{"formula": "MgHfIrTl", "sg": "F-43m, No. 216", "case": "on the lattice of MgHfIrAl", "xc": "rSCAN", "computed minimum direct band gap [eV]": 1.500}
{"formula": "ZnSiN2", "sg": "R3m, No. 160", "case": "+4.5% shear strain between [1-100] and [0001]", "xc": "DD-r2SCANH", "computed minimum direct band gap [eV]": 2.365}